Within HSE, vacancy-ordered double perovskite Cs₂PdI₆ is found to have a theoretical largest eigenvalue gap in the neighborhood of the Fermi level of 0.383 eV and a theoretical gap between the highest occupied and lowest unoccupied levels of 0.383 eV.

Within PBEsol+SOC, a thin (001)-oriented layer of CuNi₃Sn₂ (thickness ≈ 13 Å, indexed as {001} in the underlying tetragonal cell) is found to have a mean density of states in a window of roughly ±0.2 eV centred on EF of 0.750 states/eV per atom.

orthorhombic Li₃AsO₄ in Pmn2₁ was studied in GGA-PBEsol, where its highest Γ-point phonon frequency of the simulation cell equals 805.6 cm^-1.

Within HSE06@PBE, a 2D form of rhombohedral SnCdSSe in R3m (3-layer-thick film) is found to have a theoretical energy band gap of 1.11 eV.

As measured, KCdCl3 (Pnma) has a density of 3.33 g/cm³ (E24). KCdCl3 in Pnma was studied in GGA-PBE, where its a equals 9.043 Å, its b lattice parameter equals 4.060 Å, its c lattice constant equals 14.77 Å, its ρ_calc equals 3.159 g/cm3, its average nearest-neighbor distance ⟨dNN⟩ equals 2.734 Å and its shortest interatomic distance d_min equals 2.535 Å.

Experimentally, Li (Im-3m) has a bulk modulus of 11.6 GPa (isothermal). Within LDA, body-centered cubic Li is found to have a compression modulus of 15 GPa.

Within HSE06@PBE, a sheet of γ-InSe in R3m (1 layer) is found to have an ionization energy of 6.44 eV.

Within PBE+D3, orthorhombic Hg₂ZnTe₃ in Imm2 is found to have an atomic volume of 33.2 A^3/atom.

Within SevenNet-l3i5 (machine-learned potential), a neutral P-on-As antisite defect in monoclinic Ga₄AlP₃As₂ in Cm (30-atom supercell, elemental reference states) is found to have a formation enthalpy of -0.14 eV.

monoclinic Sn₃Si₅ in Pm was studied in r²SCAN, where its atomic volume equals 25.2 A^3/atom.

Within LDA, a sheet of MoSeTe in P-3m1 (2 layers) is found to have an average electron effective mass of 0.60 m0.

trigonal TaNbC in P3m1 was studied in GGA-PBE, where its mean density of states in a window of roughly ±0.4 eV centred on EF equals 0.373 states/eV per atom.

orthorhombic CdAl₂ in Immm was studied in LDA, where its mean density of states in a window of roughly ±0.2 eV centred on EF equals 0.406 states/eV per atom and its ⟨vF⟩ equals 12.56 10⁵ m/s.

Within GGA-PBEsol, the (101) surface of tetragonal Bi₂O₂Se in I4/mmm (3.7 Å thin film) is found to have a conduction band minimum below the vacuum level of 3.44 eV.

Within PET-OMat-S+D3(BJ) (machine-learned potential), a 2D form of monoclinic InS in C2/m (2-layer-thick film) is found to have a cleavage energy Ecl of 0.57 J m⁻².

Within SevenNet-l3i5 (machine-learned potential), the (110) surface of tetragonal TiNbC₂ in P4/mmm (4.4 Å thin film) is found to have a surface energy of 1.75 J m⁻².

Within GGA-PBE, the (110) surface of orthorhombic Ti₂GaAl in Pmmm (9.2 Å thin film) is found to have an electron work function of 4.06 eV.

A Ge atom occupying a Mn lattice site (site 2 of 2) in monoclinic Li₂Mn₃NbO₈ in C2/m (1 in every 6 substituted) was studied in GGA-PBE, where its energy of substitution equals 1.02 eV.

A Pb atom occupying an Al lattice site in hexagonal TiAl in P-6m2 (1 in every 18 substituted) was studied in GGA-PBE, where its energy of substitution equals 0.93 eV.

Experimentally, bulk ZnS0.5Te0.5 (alloy) has a band gap of 2.36 eV. The (11-20) surface of Zn2STe in R3m (8.1 Å film) was studied in HSE06@PBE, where its theoretical energy band gap equals 2.75 eV.

In the lab, GaSb (F-43m) shows a longitudinal speed of sound of 4.3 km/s, a transverse speed of sound of 2.52 km/s and a Debye temperature of 267 K (sphalerite, 298 K). zincblende GaSb in F-43m was studied in MACE-MPA-0 (machine-learned potential), where its longitudinal wave velocity of the polycrystalline aggregate equals 3.943 km/s, its aggregate shear-wave velocity VS equals 2.180 km/s and its Debye temperature (elastic) equals 233.1 K.

Ta2Cr3NbC6 in Pmmm was studied in rSCAN, where its mean density of states in a window of roughly ±0.4 eV centred on EF equals 0.422 states/eV per atom, its spin polarization near the Fermi level equals 12.28 % and its largest atomic spin magnetic moment equals 2.337 μB.

Within PET-MAD-S 1.6 (machine-learned potential), monoclinic Ca₁₂N₄As₃P in Pm is found to have an isotropic shear modulus μ (Hill approximation) of 42.97 GPa, a polycrystalline Young's modulus (Hill) of 105.0 GPa, a highest Γ-point phonon frequency of the simulation cell of 503.2 cm^-1, a ΔH_mix relative to Ca₃NAs (Pnma) and Ca₃NP (Pnma) of 2.063 meV/atom, a ν (Hill average) of 0.222 and a longitudinal wave velocity of the polycrystalline aggregate of 6.221 km/s.

Within GGA-PBE, a neutral Cu vacancy defect in 3R-LaCuO₂ (supercell of 32 atoms) is found to have a theoretical largest eigenvalue gap in the neighborhood of the Fermi level of 2.626 eV and a theoretical gap between the highest occupied and lowest unoccupied levels of 0.000 eV.